BaNi₂Pb₂O₇ (barium nickel lead oxide) (I4/mmm) by r2SCAN (remark: not the ground state; without LO-TO splitting) → highest-frequency Γ mode without LO–TO splitting 645 cm^-1
SnGe₂Si₅ (P3m1) by r2SCAN → lowest q = 0 optical phonon frequency ν_opt (minus sign if imaginary) 50.97 cm^-1